DFT results

Within transition-state theory on HSE06-D3(BJ)//r2SCAN+rVV10, the reaction O-H* + MoO2Cl2 → O-MoO2Cl* + HCl at a full inhibitor layer of aniline (bound by aniline + OH* → C6H6N* + H2O; 3.4 per nm²) on amorphous SiO2 with 4.1 OH per nm² (1.45 nm² cell, gas at 10 Pa) (remark: not checked against measurements; one patch of a glass that a learned potential made; the slab has a lower form; with estimated vibrations) is found to have a Arrhenius activation energy of the reaction from the adsorbed state (400 °C) of 1.82 eV, a log10 of the rate constant of the reaction from the adsorbed state in s⁻¹ (400 °C) of -1.3, a log10 of the reverse rate constant in s⁻¹ (400 °C) of 2.9 and a log10 of the reaction probability per collision (400 °C) of -13.6.